Computed values

DFT-HSE06 run on In3Al3P5As [P1], Pb substituting for In (site 2 of 3), 1 in 6 finished: substitution energy E_sub = 1.81 eV
PET-OMat-S+D3(BJ) (machine-learned potential) run on cadmium(II) selenide (CdSe) [Fm3̄m], iodine substitutional on selenium, sublattice concentration 1/16 finished: substitution energy E_sub = -0.13 eV